Calculated properties

According to GGA-PBEsol, Nb2Se (space group C2/m) has a shear modulus of 65 GPa and an E-modulus of 168 GPa. According to r²SCAN, a V_O× center in ferroelectric Ta2Bi2SrO9 (O-rich) has an E_f of 3.77 eV. According to HSE06+D3, In2MgTe4 (space group No. 82) has an atomic volume of 33.3 Å3/atom. According to r²SCAN, KC3O4N3 (space group No. 12) has a magnetic moment of 0.00 μB/atom. According to r²SCAN, YScO4 (space group No. 8) has a heat of formation of -3.16 eV atom⁻¹. At the r²SCAN+rVV10 level, In2Hg3Te6 (space group No. 5) shows a K_0 of 31 GPa. According to r²SCAN, the (001) surface of Al3AgAs2Te2 (space group No. 115) (remark: on (001), next to Ag) has a CH4 dissociation barrier relative to the adsorbed molecule at the r2SCAN level of 1.98 eV, an activation barrier E_a for dissociative adsorption of CH4(g) calculated with the r2SCAN functional of 1.902 eV, a r2SCAN energy of CH4 fragments coadsorbed on neighboring sites of 1.89 eV and a DFT-r2SCAN transition-state energy for bond cleavage in CH4 of 1.90 eV. At the r²SCAN+rVV10 level, TiRbSe2 (space group No. 15) shows a shear modulus of 9 GPa and an E-modulus of 23 GPa. According to HSE06, Sn3Ba2S8 (space group No. 7) has a heat of formation of -1.01 eV atom⁻¹. At the r²SCAN+rVV10 level, InY2Se (space group No. 194) shows a theoretical density of 5.81 g/cm^3, a formation energy with respect to competing phases of 70 meV atom⁻¹, a cohesive energy E_c of 4.79 eV atom⁻¹ and a total density of states (TDOS) at E_F of 0.59 per eV per atom. According to RPA, on RPBE's structures, the (100) surface of Nb5TiC4 (space group No. 12) (sites: 2) has an adsorption energy of CO in the random phase approximation of -2.29 eV. At the r²SCAN level, the (111) surface of B33 PtHf (space group No. 63) shows a surface energy σ of 1.73 J m⁻². According to HSE06, CoCs2SiO4 (space group No. 36) has a largest atomic magnetic moment of 2.48 μ_B, a magnetisation μ_0M of 0.00 T and a lowest energy among non-FM spin configurations, referenced to FM of -2 meV per magnetic atom. According to HSE06, Ba3Sn2 (space group P43212) has a calculated lowest direct bandgap of 0.92 eV and a calculated band-gap energy (incl. SOC) of 0.71 eV. According to r²SCAN, the (10-12) surface of Al2BaSi2 (space group No. 164) has a surface energy σ of 0.72 J m⁻². At the r²SCAN+rVV10, against HSE06's band edges level, P on S's site in Hg2Cd3SeS4 (space group I-4m2) shows a deepest defect transition level, from the nearer of the VBM and CBM of 0.42 eV, a donor energy level below the bottom of the conduction band of 0.62 eV and an acceptor level above the VBM of 0.42 eV. At the GGA-PBEsol level, a dilute Cr solute in Hf4InN (space group P2/m) shows an enthalpy of dissolution per Cr atom of 1.11 eV, a Cr dissolution enthalpy under solute-saturated conditions of 1.24 eV and a Cr impurity relaxation volume Ω_rel of -8.2 Å3. At the HSE06 level, Ba6ThO8 (space group Fm-3m) shows a calculated lowest direct bandgap of 4.07 eV, a calculated band-gap energy (incl. SOC) of 3.83 eV, a theoretical density of 5.97 g/cm^3 and a formation energy with respect to competing phases of 21 meV atom⁻¹. At the r²SCAN level, Nb7NiLi24O28 (space group No. 1) shows a theoretical density of 3.75 g/cm^3, a formation energy with respect to competing phases of 104 meV atom⁻¹ and a cohesive energy E_c of 5.18 eV atom⁻¹. At the r²SCAN level, Tl2SiSe3 (space group P-1) shows an atomic volume of 30.0 Å3/atom. According to GGA-PBEsol, Zr2SiAs3 (space group No. 115) has a magnetic moment of 0.00 μB/atom. At the r²SCAN+rVV10 level, Mn3TaHf2 (space group No. 194) shows a formation energy E_f of the most favorable swap defect between two different elements of 0.30 eV. According to r²SCAN, AlCuGeSe4 (space group No. 82) has a theoretical density of 4.85 g/cm^3, a formation energy with respect to competing phases of -4 meV atom⁻¹ and a cohesive energy E_c of 3.64 eV atom⁻¹. Experiment gives AlCuGeSe4 (tetragonal) a density of 4.76 g/cm³ (X-ray density). At the r²SCAN+rVV10 level, Zr7O11N2 (space group No. 1) shows a shear modulus of 97 GPa and an E-modulus of 253 GPa.